First-principles data

a-Ga-Zn-O (cation ratio Ga:Zn = 1:1), O atom (bonded to 2 Ga and 1 Zn at 1.83 to 1.92 Å), quenched, defect-free, sample ID 7 by LAK on r2SCAN geometries (remark: such values missed their lab check; a learned potential made the glass; the sign means little, as η is near 1) → C_Q(¹⁷O) -3.94 MHz
hydroxylated α-Al2O3(0001) (15.3 bridging OH/nm²), C atom (in a molecule with no bond to the surface; bonded to 2 C and Si) of intact adsorbed SiPh(OMe)3, coverage = 0.73/nm2 by r2SCAN ΔSCF on r2SCAN+rVV10 geometries (remark: not checked against measurements) → core-level C 1s binding-energy shift (relative to C bonded to 2 C and Si in gaseous SiPh(OMe)3) -0.31 eV, initial-state part of the C 1s shift (relative to C bonded to 2 C and Si in gaseous SiPh(OMe)3) 0.42 eV, final-state (screening) part of the C 1s shift (relative to C bonded to 2 C and Si in gaseous SiPh(OMe)3) -0.73 eV
tungsten disulfide, lattice W atom given an initial recoil energy, 2H polytype, bonded to 6 S, 150-atom cell at 0 K, r2SCAN+rVV10 lattice, recoil about 3° off [10-10] and 65° from a bonded neighbour, impact parameter 1.4 Å to the W atom 2.8 Å ahead by r2SCAN molecular dynamics (remark: not checked against measurements; the damage lies in a narrow window, as a stronger kick left none; from the kinematics of one head-on collision with a free atom) → minimum incident H ion energy to transfer the threshold displacement energy (any surviving defect) 1580 eV, minimum incident He ion energy to transfer the threshold displacement energy (any surviving defect) 410 eV, minimum incident B ion energy to transfer the threshold displacement energy (any surviving defect) 163 eV, minimum incident F ion energy to transfer the threshold displacement energy (any surviving defect) 101 eV, minimum incident Ar ion energy to transfer the threshold displacement energy (any surviving defect) 58.3 eV, minimum incident As ion energy to transfer the threshold displacement energy (any surviving defect) 41.6 eV
clean Ge(100)-p(2×2) surface with asymmetric dimers, surface Ge atom (bonded to 3 Ge, and to C of the adsorbate; 0.4 Å below the adsorbate-free surface's top heavy atom; one of 2 alike) beside the adsorbed product of the step InMe2* → InMe* + Me* (earlier: InMe3 dissociates at its bond to Me), coverage = 0.78/nm2 by r2SCAN on r2SCAN+rVV10 geometries (remark: the product may have lower forms) → ground-state Bader charge of Ge 0.39 e, final-state Bader charge of Ge, including the core-hole charge 0.07 e, max–min spread in initial-state Ge 3d5/2 chemical shifts among like atoms 0.16 eV
Zr_Mo + H adatom pair in a suspended 2H-MoTe2 monolayer by dielectric-dependent range-separated hybrid r2SCAN (remark: the same atoms are lower as another defect; a charge is only barely stable; such values missed their lab check) → E(+1/0) - E_VBM 0.13 eV, E_CBM - E(+1/0) 1.78 eV, defect level ε(+1/0) with respect to the vacuum level -5.27 eV
conversion of [WO3(C2H4NO2)(OH)]²⁻ and C2H5NO2 to [WO3(C2H4NO2)2]²⁻ and H2O in the aqueous phase, ligand, in any protonation state: glycinate by ωB97M-V/C-PCM//B3LYP-D4 with no outer waters (remark: not checked against measurements, and ωB97M-V/SMD's mean absolute error on binding constants is 9.3 log units) → log Keq at 25 °C 6.5
elementary step CH2N* → HCN* + H* at the Co/Si-terminated (110) surface of CoSi2 by optB88-vdW//rev-vdW-DF2 (remark: not checked against measurements) → energy change of the surface reaction, each species adsorbed on its own 0.50 eV
amorphous Ga-Zn oxide (Ga:Zn = 2:1), H atom (neighbours Ga at 1.54 Å (which has 3 O), Zn at 1.98 Å (4 O); nearest O at 2.37 and 2.54 Å) at an O vacancy with one H 3.5 Å away (charge -1; as H on metal; the missing O was bonded to 2 Ga and 1 Zn; the metals nearest to the vacant site are Ga at 1.3 Å, Ga at 1.8 Å, Zn at 2.1 Å, Ga at 3.2 Å and Ga at 3.5 Å) by HSE06 on r2SCAN geometries (remark: such values missed their lab check, which had only other elements; a learned potential made the glass; metals trap two of the electrons) → ²H C_Q 0.079 MHz, electric field gradient asymmetry parameter 0.18
a-In–Ga–Zn–O with cation ratio In:Ga:Zn = 1:3:2, O atom (neighbours Ga at 1.86 Å (which has 4 O), Ga at 1.92 Å (5 O), In at 2.13 Å (5 O)), defect-free, melt-quenched sample 7, broadened by 1 eV, energy scale aligned to the experimental peak of ZnO by LAK with a full core hole on r2SCAN geometries (remark: not checked against measurements; a learned potential made the glass) → absorption cross-section at the only O K-edge peak 1.60 Mb
gaseous RuHCl4I by PW6B95-D3(BJ)//ωB97X-V (remark: the singlet is spin-contaminated, so the true gap may be twice this; spin-contaminated; a species has a lower, rearranged form) → energy of the singlet state with respect to the triplet state 48.4 kJ/mol
amorphous InGaZnO4 slab bearing 6.9 OH per square nanometer of surface, band of the bend of OH bonded to Ga (mixed with the Mo-O stretch of OH bonded to Mo; one mode per cell) at the reacting site after the step O-MoO2Cl* + H2O → O-MoO2(OH)* + HCl (earlier: MoO2Cl2 binds at O-H and loses Cl as HCl), simulation cell of 1.2 nm² by rev-vdW-DF2 (remark: such values missed their lab check in r2SCAN+rVV10; one small patch, and a learned potential made the glass; the product may have lower forms) → harmonic vibrational frequency 830 cm^-1
wurtzite AlN (P63mc), Re on Al's site, net spin 0 μB at charge +4 and 1 μB at charge +3 by HSE06 hybrid DFT (remark: an unsure charge correction) → E(+4/+3) - E_VBM 0.10 eV, E_CBM - E(+4/+3) 5.49 eV
hydrogen interstitial (H_i) in amorphous In-Mg oxide with In:Mg = 5:1, site-averaged, Fermi level at the conduction band minimum (n-type limit), ½H2 reference by HSE06 (relaxed in HSE06) (remark: a learned potential made the glass; not checked against measurements; some of its traps are shallow in r2SCAN, and may ionise in a larger cell) → formation energy in charge state -1 0.95 eV
amorphous SiO2 bearing 4.1 OH groups per square nanometer, Cl atom (in a molecule with no bond to the surface; bonded to W; one of 6 alike) of intact adsorbed WCl6, coverage = 0.69/nm2 by PBEsol ΔSCF on r2SCAN+rVV10 geometries (remark: not checked against measurements; one small patch, and a learned potential made the glass; the surface is metastable, as it has a lower form; less sure, as electrons probably drifted into a level that the hole pulls down) → Cl 2p3/2 binding energy shift relative to Cl bonded to W in gas-phase WCl6 -0.47 eV
the gas-phase abstraction Ni(Me-amd)2 + OH → Ni(CH3NC(CH3)NCH2)(Me-amd) + H2O, Me-amd: N,N'-dimethylacetamidinate by r2SCAN-D4//ωB97X-D3(BJ) (remark: the same calculation in ωB97M-V missed its lab check on transition metals' reaction enthalpies; spin-contaminated) → ΔH_rxn at 298 K -146.1 kJ/mol
rhombohedral YOF (R-3m), Gd on Y's site by HSE06 hybrid DFT (remark: the carriers may be the host's own; a charge may not be stable; a further charge may be stable) → lowest stable charge state -2 e
4H-silicon carbide, defect pair of Al replacing Si and P replacing C, most stable geometry for each charge state by HSE06 hybrid DFT (remark: not checked against measurements) → formation energy relative to the unstrained crystal at -1.5% hydrostatic volume strain, defect charge 0 321 meV, formation energy relative to the unstrained crystal at +1.5% hydrostatic volume strain, defect charge 0 -314 meV, strain-induced shift in formation energy under -2% in-plane biaxial strain on (001), charge state q = 0 847 meV, strain-induced shift in formation energy under +2% in-plane biaxial strain on (001), charge state q = 0 -807 meV, strain-induced shift in formation energy for charge state q = 0, uniaxial stress along [100], ε = -1% 163 meV, strain-induced shift in formation energy for charge state q = 0, uniaxial stress along [100], ε = +1% -164 meV
aqueous cleavage of the Si-O bond of Si(OH)F2-OH by two HF, microsolvated by 3 additional H2O, c(preassociated etchant) = 1 mol/L, associative path by ωB97M-V/C-PCM//B3LYP-D4 (remark: this method missed its lab check; the change with temperature is unreliable) → log10 k (Eyring, per bond, k in s⁻¹, 80 °C, 1 M preassociated etchant) 3.6
Br adsorbed on clean Rh(111), coverage 4.0 nm⁻², reaction 1/2 Br2(g) → Br(surface), cell area 0.75 nm² by r2SCAN+rVV10 (remark: this method missed its lab check; r2SCAN+rVV10's magnetism here may be an artefact) → ΔEr averaged over coverage from 0 to this value -2.41 eV, ΔEr averaged over the coverage interval starting at 1.3 nm⁻² and ending at this coverage -2.40 eV
antipolar orthorhombic (Pbca) ZrO2 with Si on 6.25% of the cation sites and Ce on 6.25% of the cation sites, stress-free, one quasi-random Zr28Si2Ce2O64 cell by r2SCAN+rVV10 (remark: not checked against measurements) → shortest cell edge in the pseudocubic setting 5.050 Å, intermediate pseudocubic lattice parameter 5.110 Å, longest pseudocubic lattice parameter 5.258 Å
gas-phase reaction CH2CCHNH2 → CHCCHNH + H2 by transition-state theory on ωB97M-V//PBE0-D3(BJ) with Lindemann falloff (remark: this method missed its lab check on main-group rates) → log10 k(T, p) in s⁻¹ for T = 300 °C, p = 100 Pa, bath gas N2 -15.4
gas-phase reaction TiF4 + CH3SH → Ti(CH3S)F3 + HF by transition-state theory with Eckart tunneling on r2SCAN-D4//ωB97X-D3(BJ) (remark: the same calculation in ωB97M-V missed its lab check on rates) → log10 of the bimolecular rate constant in cm³/(molecule·s) at 100 °C (high-pressure limit) -21.9, log10 of the bimolecular rate constant in cm³/(molecule·s) at 200 °C (high-pressure limit) -20.2, log10 of the bimolecular rate constant in cm³/(molecule·s) at 300 °C (high-pressure limit) -19.0, log10 of the bimolecular rate constant in cm³/(molecule·s) at 400 °C (high-pressure limit) -18.2
cyclohexa-1,3-diene on Mo(110) bearing 2.9 preadsorbed (CH3)3CN per square nanometre, 1.75 nm² cell, chd: 1,3-cyclohexadiene by r2SCAN+rVV10//rev-vdW-DF2 (remark: the same calculation in rev-vdW-DF2 missed its lab check on clean surfaces) → adsorption energy ΔE_ads (exothermic negative) -1.79 eV
beta-Ga2O3 (C2/m), S on O's site next to a vacancy of O, on the O site with 3 Ga neighbours at a mean 1.91 Å and the O site with 4 Ga neighbours at a mean 2.01 Å, net spin 1 μB at charge +3 and 0 μB at charge +2 by DD-r2SCAN (remark: one charge is never the lowest (negative U); the same atoms are lower as another defect; the pair isn't bound at some charges; from an extrapolated curve; such barriers missed their lab check, and real ones can be far lower) → electron capture barrier Eb (classical, CCD, initial charge state q = +3) 1.36 eV
gas-phase ion-pair formation e⁻ + MoCl4(thf)2 → MoCl3(thf)2⁺ + Cl⁻ + e⁻, thf: tetrahydrofuran by ωB97M-V//ωB97X-D3(BJ) (remark: not checked against measurements) → thermodynamic threshold energy at 0 K 5.63 eV
pristine wurtzite ZnO(10-10), etch step (*Cl)2(*O)2(*OH)Zn → the surface without it + ZnCl2(g) (ZnCl2 leaving; once the site has reacted with 2 HCl), in-plane cell area of 1.34 nm² by RPBE//r2SCAN+rVV10 (remark: not checked against measurements; a higher saddle may lie on the way; the products lie above the transition state; the saddle covers only part of the step; the saddle may be that of another motion) → forward barrier height ΔE‡ 0.60 eV, maximum energy increase from any state to any later state along the reaction path, counting desorption 1.65 eV
clean (111) surface of copper, C atom (bonded to 3 H and C; C-C 1.52 Å; one of 2 alike) of intact adsorbed Ti(OiPr)4, coverage = 0.67/nm2 by r2SCAN ΔSCF on r2SCAN+rVV10 geometries (remark: its lab check passed, but had no case like this; the hole is probably overscreened in this small cell; a charge-transfer final state, so the main line may lie higher) → BE(C 1s) relative to the Fermi edge with single-line experimental calibration 286.48 eV
cubic Sc2O3 (Ia-3), Mg on Sc's site next to a vacancy of O, in its lowest form at each charge by HSE06 hybrid DFT (remark: not checked against measurements) → relaxation volume in charge state 0 -1.3 Å3
a-In-Zn-O (cation ratio In:Zn = 1:2), O atom (bonded to 2 In and 2 Zn; 2.63 Å from the defect) at an O vacancy holding two H (charge 0; as two H on metals; the missing O was bonded to 2 In and 2 Zn; nearest metals Zn at 1.9 Å, In at 2.4 Å, Zn at 2.6 Å, In at 2.8 Å and Zn at 3.0 Å) by r2SCAN meta-GGA (remark: not checked against measurements; a learned potential made the glass; with the core hole its sign may differ) → initial-state contribution to the O 1s binding energy shift from the average over O atoms in the defect-free film 0.61 eV, change in the atom's initial-state O 1s binding energy on introducing the defect 0.29 eV
c-indium oxide, defect pair of Mg replacing In and Mg replacing In, charge -1, spin 1/2, on the In site with 6 O at a mean 2.18 Å and the In site with 6 O at a mean 2.19 Å, about C1 symmetry, nucleus: In with 6 O at 2.12 to 2.27 Å, 2.27 Å from the atom with the most spin by PBEsol on HSE06 geometries (remark: this charge is never the stable one; the isotropic part lacks core polarization) → isotropic part of the ¹¹⁵In hyperfine interaction -72.6 MHz, ¹¹⁵In dipolar hyperfine coupling T (A∥ = A_iso + 2T) -2.46 MHz
tetragonal ditantalum silicide (I4/mcm), freestanding nanowire (growth direction [110], diameter 0.48 nm), periodic Ta6Si4 cell of 10 atoms, competing spin-polarized solution, site moments reaching 0.6 μ_B and adding up to 1.13 μ_B per cell by r2SCAN meta-GGA (remark: magnetic here, unlike the bulk, perhaps spuriously) → energy per 10-atom cell relative to the spin state with moments of up to 0.25 μB summing to 0.19 μB -0.014 eV
gaseous SnF4(C2H4)⁻, doublet, in loosely held pieces, anion of: (ethylene)tetrafluorotin by ωB97X-D3(BJ) → vibrational zero-point energy 1.595 eV